| Compound | Space group | System | Theory | DOS near EF (about ±0.2 eV) [states/eV per atom] |
|---|---|---|---|---|
| CuZnBi | Cmcm | nanosheet, 1L | DFT (LDA) | 0.252 |